MoCaSrBaO6 (F-43m) / DFT-HSE06 / ρ 5.279 g/cm3 / mean distance to the closest neighbouring atom 2.146 angstrom / lattice parameter along the a axis 8.316 angstrom / average distance from the Mo site to its 6 nearest neighbors 1.902 angstrom
GaTa3C2 (P63/mmc) / DFT-r2SCAN / ρ 13.44 g/cm3 / mean distance to the closest neighbouring atom 2.296 angstrom / lattice parameter along the a axis 3.096 angstrom / lattice constant c 18.96 angstrom / average distance from the Ta site to its first coordination shell 2.201 angstrom
AgIn (P63/mmc) / DFT-r2SCAN / ρ 8.139 g/cm3 / mean distance to the closest neighbouring atom 2.840 angstrom / lattice parameter along the a axis 4.315 angstrom / lattice constant c 5.635 angstrom / average distance from the Ag site to its 8 nearest neighbors 2.851 angstrom
chalcopyrite SnMgAs2 (I-42d) / DFT-PBEsol / ρ 4.410 g/cm3 / mean distance to the closest neighbouring atom 2.616 angstrom / lattice parameter along the a axis 6.087 angstrom / lattice constant c 11.90 angstrom / average distance from the Sn site to its 4 nearest neighbors 2.617 angstrom
Ta3WNi2 (Fmm2) / DFT-r2SCAN / ρ 15.51 g/cm3 / mean distance to the closest neighbouring atom 2.531 angstrom / lattice parameter along the a axis 4.795 angstrom / cell length b 8.717 angstrom / lattice constant c 8.649 angstrom / mean W–neighbor distance (15 nearest neighbors) 2.957 angstrom
Zn3BeSe4 (P-43m) / DFT-r2SCAN / ρ 5.088 g/cm3 / mean distance to the closest neighbouring atom 2.337 angstrom / lattice parameter along the a axis 5.540 angstrom / mean Zn–neighbor distance (4 nearest neighbors) 2.444 angstrom / mean Be–neighbor distance (4 nearest neighbors) 2.272 angstrom
GaTa3 (Pmmn) / DFT-r2SCAN / ρ 14.78 g/cm3 / mean distance to the closest neighbouring atom 2.721 angstrom / lattice parameter along the a axis 4.683 angstrom / cell length b 5.525 angstrom / lattice constant c 5.322 angstrom / average distance from the Ta site to its 12 nearest neighbors 2.914 angstrom
InNa2SbIBr5 (P1) / DFT-r2SCAN / ρ 3.872 g/cm3 / mean distance to the closest neighbouring atom 2.905 angstrom / lattice parameter along the a axis 7.493 angstrom / cell length b 7.544 angstrom / lattice constant c 8.133 angstrom / mean I–neighbor distance (4 nearest neighbors) 3.199 angstrom